Calculated properties

FeGa$_{7}$(BAs$_{4}$O$_{16}$)(AsO$_{4}$)$_{5}$ (C2, monoclinic)
functional: r2SCAN+U
calculated band gap: 3.56 eV